Calculated properties

- Zr3Cu4Ga2 (space group #189): MS-B86bl formation energy -0.42 eV atom⁻¹
- Pd3CuGa2 (space group #123): MACE-MPA-0 (machine-learned potential) (remark: doubtful: the cell is unstable against strain in DFT) c11 133.9 GPa, c12 153.2 GPa, c13 116.7 GPa, c33 198.1 GPa, c44 44.97 GPa